DFT results

crystal	space group	system	method	remark	result
triclinic AuPbSnCl7	P1	-	vdW-DF-cx	doubtful	orientationally averaged effective hole mass (harmonic average) 2.249 m_0
orthorhombic CdZn3Te4	Amm2	-	SOGGA11	-	relative permittivity ε_r (electronic contribution, averaged over directions) 6.683; long-wavelength refractive index n_∞ averaged over polarisation directions 2.585
YZrSb2	R-3m	-	TM	-	N(E) within ~0.2 eV of E_F 0.521 states/eV per atom; average electron speed at the Fermi level 4.938 10⁵ m/s
rhombohedral Al3B2As5	R3m	(10-10) biaxial strain, ε = +1.2%	r²SCANh	-	theoretical min. direct gap 1.221 eV; total energy per atom referenced to zero strain 3.557 meV atom⁻¹; direction-averaged in-plane stress σ_ip (positive for tension) 2.451 GPa
orthorhombic NiSi (nickel monosilicide)	Pmmn	-	HSE06 hybrid DFT	-	softest optical mode frequency at q = 0 (negative if unstable) 159.8 cm-1
tetragonal Al3CuNiRh	P4mm	-	MACE-MPA-0 (machine-learned potential)	-	softest optical mode frequency at q = 0 (negative if unstable) 105.6 cm-1
HfNbCS	P-6m2	-	vdW-DF2	-	N(E) within ~0.2 eV of E_F 0.386 states/eV per atom
trigonal Nb6CN2	P312	-	PET-OMAD-S (machine-learned potential)	-	enthalpy of formation -0.92 eV/atom
monoclinic V4I3Br5	Cm	-	DFT-LDA	not the ground state; doubtful: it includes the strain energy of another functional's geometry	ΔE_mix vs. P-3m1 VI2 and P-3m1 VBr2 13.16 meV atom⁻¹
LaPdMnGe2	I-4m2	-1% biaxial strain in the (110) plane	r2SCAN meta-GGA	-	theoretical E_gap 0.00 eV
trigonal Ti2HfC3	P-3m1	under 15 GPa pressure	HSE06 hybrid DFT	-	N(E) within ~0.4 eV of E_F 0.077 states/eV per atom
orthorhombic Ga2S3 (gallium(III) sulfide)	Imm2	(001) biaxial strain, ε = -0.5%	DFT (PBEsol)	-	total energy per atom referenced to zero strain 0.358 meV atom⁻¹; direction-averaged in-plane stress σ_ip (positive for tension) -0.402 GPa
orthorhombic ZrHgCu2Se2Te2	Fmm2	-	DFT (PBEsol)	without LO-TO splitting	highest phonon wavenumber at q = 0 (without LO–TO splitting) 258 cm-1
tetragonal Sc2PN	P4/mmm	-	PET-OMat-S (machine-learned potential)	doubtful: the cell and its end members may not have kept one structure	ΔE_mix vs. Fm-3m ScN and Fm-3m ScP 396.1 meV atom⁻¹
tetragonal Co2BaSi2	I4/mmm	-	SevenNet-l3i5 (machine-learned potential)	-	V/N 18.9 Å³ per atom
orthorhombic NbIn3O4	Imm2	-	r2SCAN meta-GGA	-	softest optical mode frequency at q = 0 (negative if unstable) 41.02 cm-1; relative permittivity ε_r (electronic contribution, averaged over directions) 7.371; long-wavelength refractive index n_∞ averaged over polarisation directions 2.715